{"compound": "amorphous TeO2", "system": "reaction Te-O + NH3 → Te-NH2 + H-O of one molecule with one Te-O bond, at one 1.99 Å bond picked as typical, with the attacked Te bonded to 4 O, and the leaving O to 2 Te at an angle of 126° to the bond, at the transition state", "method": "r²SCAN+rVV10", "remark": "a learned potential made the glass; a higher saddle may lie on the way", "q_Bader(attacked Te) [e]": 2.27, "QTAIM charge of the leaving O atom [e]": -1.17, "atoms-in-molecules (AIM) net charge of the molecule's nitrogen [e]": -1.33, "Bader charge on the transferred H atom [e]": 0.58}